Simulation summary

According to vdW-DF-cx, Y2La4Sb3P [Amm2, orthorhombic] (remark: doubtful: it includes the strain energy of another functional's geometry) has an energy of mixing from La2YSb2 and La2YP2 in the P4/mbm structure of 20.15 meV/atom.